First-principles data

- α-quartz SiO2, hafnium–fluorine complex (Hf_Si–F_O), charge 0, spin 1/2, about C1 symmetry, nucleus: O with 2 Si at 1.61 to 1.62 Å, 1.61 Å from the atom with the most spin: HSE (remark: this charge is never the stable one) PAW-sphere p spin population of the atom 0.021 electrons
- NiCl2 + H → NiCl + HCl reaction with all species adsorbed on Ni(111): harmonic transition-state theory on RPBE//rev-vdW-DF2 (remark: the saddle is only one stage's, and another may be higher; DFT didn't follow the whole path) log10 of the forward rate constant in s⁻¹ at 200 °C, per site at unit coverages -1.3, log10 of the forward rate constant in s⁻¹ at 300 °C, per site at unit coverages 1.8, log10 of the forward rate constant in s⁻¹ at 400 °C, per site at unit coverages 3.9, log₁₀(k_−1/s⁻¹), reverse step, per site with θ = 1 for each reacting adsorbate, T = 300 °C 13.1
- hexagonal GaN, vacancy–iron complex (V_N–Fe_Ga), total magnetization (μB): 5 for q = +1, 4 for q = 0: DD-r2SCAN (remark: such values missed their lab check) full width at half maximum of the emission band at 0 K for electron capture at charge +1 0.37 eV, emission FWHM at 0 K for hole capture in charge state 0 0.38 eV
- SiH2Cl adsorbed on Si-terminated Mo3Si(110) precovered with 7.4 Br per nm², 1.35 nm² cell: RPBE//rev-vdW-DF2 (remark: the same calculation in rev-vdW-DF2 missed its lab check on clean surfaces) ΔEf (vs. SiH4(g), HCl(g), H2(g)) 0.71 eV, change in adsorption energy relative to the clean surface (positive = weaker binding) 2.06 eV
- C on O's site with added F near the interface of amorphous HfO2 on amorphous In2O3, 2.3 Å into the amorphous In2O3 from interface 1: HISS (remark: one site in one model; shallow levels aren't counted; includes a wider rearrangement of the stack) stable charge state across the a-In2O3 band gap 5 e
- ZrSSe/GaSe van der Waals bilayer in AbbA CaB stacking, upper ZrSSe layer with Se facing GaSe, S facing vacuum and Zr in between, stacking written from the bottom layer up, anion sites capitalized, lattice mismatch fully accommodated by strain: rev-vdW-DF2 with spin-orbit coupling (remark: not checked against measurements) valence band edge Ev relative to the upper vacuum level (at fractional position 0.14 along the line from Γ to K) -5.800 eV, VBM weight on layer 1 from the bottom 83 %, VBM weight on layer 2 from the bottom 17 %, E_CBM at M w.r.t. the vacuum above the top surface -5.297 eV, layer-resolved CBM weight (layer 1, numbered bottom to top) 1 %, layer-resolved CBM weight (layer 2, numbered bottom to top) 99 %
- amorphous phase of InGaZnO4, reaction Zn-O + H2S → Zn-SH + H-O of one molecule with one Zn-O bond, minimum encountered when sampling such bonds: PBE0-D3(BJ) on r2SCAN+rVV10 geometries (remark: barely checked against measurements; a learned potential made the glass; probably about 0.2 eV too low, to judge by coupled cluster on molecules; the search is unsure in glasses with a metal; the molecule may have easier ways to react; the attacked bond doesn't fully break) transition-state energy relative to the gas-phase molecule and pristine glass 1.15 eV
- bare Cu(111), surface Cu atom (bonded to 9 Cu, and to 2 C of the adsorbate; 0.1 Å above the adsorbate-free surface's top heavy atom; one of 2 alike) beside intact adsorbed C2H2, coverage 1.14 per nm²: r2SCAN ΔSCF on r2SCAN+rVV10 geometries Cu 2p3/2 BE (vs. EF, one-point calibration to experiment) 932.84 eV, Cu 2p3/2 CLS relative to the substrate component 0.03 eV, initial-state term of ΔEB(Cu 2p3/2) relative to the substrate line 0.19 eV, final-state (screening) contribution to the Cu 2p3/2 binding energy shift from the substrate line -0.16 eV
- tetragonal HfSiO4 (I4_1/amd, no. 141), aluminum–aluminum complex (Al_Si–Al_Si), charge -1, spin 1/2, about Cs symmetry, nucleus: Hf with 8 O at 2.09 to 2.33 Å, 2.33 Å from the atom with the most spin: r2SCAN on HSE06 geometries (remark: this charge is never the stable one) atomic spin population (Voronoi partitioning) -0.009 electrons
- 4H-SiC, phosphorus–fluorine complex (P_C–F_C), 4H polytype, charge +1, spin 1/2, on the quasi-cubic site of C and the quasi-cubic site of C, about C1 symmetry, nucleus: C with 4 Si at 1.88 to 1.89 Å, 4.95 Å from the atom with the most spin: HSE principal ¹³C hyperfine coupling constant of smallest magnitude 23.8 MHz, ¹³C hyperfine principal value A2 (intermediate in magnitude) 23.9 MHz, ¹³C hyperfine principal value Azz (largest in magnitude) 35.7 MHz, core spin-polarisation contribution to the ¹³C Fermi contact term -3.88 MHz
- AlN(0001) with a 3:4 ratio of adsorbed F to top-layer Al, surface Al atom (bonded to 3 N, and to C and Zn of the adsorbate; 1.7 Å below the adsorbate-free surface's top heavy atom; one of 2 alike) beside intact adsorbed ZnEt2, 1.00 nm⁻² coverage: r2SCAN+rVV10 (remark: the slab has an unscreened polarization field; at best metastable, as a reacted form is lower; a bond of the surface opens) minimum Al–N bond length 1.87 Å, largest bond length d(Al–N) 1.91 Å, interatomic distance of the Al-C bond (substrate to adsorbate) 2.20 Å, interatomic distance of the Al-Zn bond (substrate to adsorbate) 2.65 Å
- diamond (Fd-3m) with As on 1.56% of the C sites (2.8×10²¹ cm⁻³), periodic array of neutral dopants, at the undoped r2SCAN lattice, no spin-orbit coupling: TASK on r2SCAN geometries (remark: not checked against measurements; the Fermi level is uncertain) EF − E_CBM 0.423 eV
- alpha-Al2O3, zirconium–calcium complex (Zr_Al–Ca_Al), charge -1, spin 1/2, about C3 symmetry, nucleus: Ca with 6 O at 2.09 to 2.29 Å, part of the defect, 2.84 Å from the atom with the most spin: DD-PBE0 on HSE06 geometries (remark: the isotropic part lacks core polarization) a_iso for calcium-43 -2.30 MHz, anisotropic ⁴³Ca hyperfine constant b (A∥ = a + 2b) -0.69 MHz
- ferroelectric orthorhombic HfO2, oxygen–oxygen complex (O_i–O_i), charge +2, at a 3-fold site of O, C1 symmetry, local vibrational mode: the 3rd highest of 3, mainly a stretch of O-O: RPBE at r2SCAN's lattice (remark: its lab check passed, but had no case like this) harmonic vibrational frequency 795 1/cm
- wurtzite-type AlN with calcium substituted on 8.33% and titanium on 8.33% of the cation sites, (0001) film biaxially strained by +1%, one Al40Ca4Ti4N48 SQS, P reversal in 48 f.u., lowest path found, path unconstrained: r2SCAN+rVV10 (remark: not checked against measurements) activation barrier for ferroelectric switching 69.8 meV per formula unit
- interstitial H in the near-interface region of a pseudomorphic Al0.25Ga0.75As/GaAs(001) heterostructure, 7.0 Å deep in GaAs (interface 2), coordination 1 As + 1 Ga in charge state +1, 1 Ga in charge state -1: HISS (remark: one site in one model; a metastable level in HSE06; the same calculation in HSE06 missed its lab check) E(+1/0) − EV, with EV of GaAs 1.43 eV